DFT results

optB88-vdW//rev-vdW-DF2 gives the reaction CO* → C* + O* on Al-terminated γ-TiAl(110) precovered with 17.5 Al per nm² (slab area 1.37 × 10⁻¹⁴ cm² per cell) (remark: not checked against measurements) a reaction energy relative to isolated adsorbed species, without coadsorbate interactions of -1.86 eV.

RPBE//rev-vdW-DF2 gives dissociation of adsorbed CoCl<sub>2</sub> into CoCl* and Cl* on the Al/Co-terminated (110) surface of CoAl at a Cl precoverage of 6.6 nm⁻² (slab area 0.91 × 10⁻¹⁴ cm² per cell) (remark: this method puts whole depositions too far uphill) a reaction energy relative to isolated adsorbed species, without coadsorbate interactions of 0.11 eV.

RPBE//rev-vdW-DF2 gives the Si<sub>2</sub>H<sub>6</sub>* + F* → SiH<sub>3</sub>SiH<sub>2</sub>* + HF* step on the Si-terminated ZrSi<sub>2</sub> (021) surface (cell axes ordered c < a < b) (remark: not checked against measurements; a pose with a barely broken bond is lower) a reaction energy relative to isolated adsorbed species, without coadsorbate interactions of 0.14 eV.

optB88-vdW//rev-vdW-DF2 predicts that the surface reaction CHCHCH* → CHCHC* + H* over θ-CuAl<sub>2</sub>(101) (Al/Cu termination) (remark: not checked against measurements; the surface itself rearranges) has a reaction energy relative to isolated adsorbed species, without coadsorbate interactions of 0.21 eV.